r2SCAN+rVV10 predicts that Be2P2Se6 [R-3] has an atomic volume of 20.9 Å³/atom.

DFT-r2SCAN predicts that Na3Al2As3 [Cmcm] has an atomic volume of 22.6 Å³/atom.

DFT-r2SCAN gives CsLaF4 [P4/mmm] an atomic volume of 19.9 Å³/atom.

r2SCAN+rVV10 gives KNaP2O6 [P1] an atomic volume of 14.2 Å³/atom.